Computed values

Q: What does HSE06 hybrid DFT give for a substitutional rhodium impurity at the hafnium site in baddeleyite-type hafnium(IV) oxide (charge 0, spin 1/2, about C1 symmetry, nucleus: O with 1 Rh at 2.09 Å and 3 Hf at 2.17 to 2.27 Å, 2.09 Å from the atom with the most spin)?
A: The atomic p spin population ρ_p (PAW sphere) is 0.036 electrons.